First-principles data

formula, symmetry, functional, ΔEf [eV atom⁻¹]
LaCrSi3, P6_3/mmc, r2SCAN meta-GGA, -0.5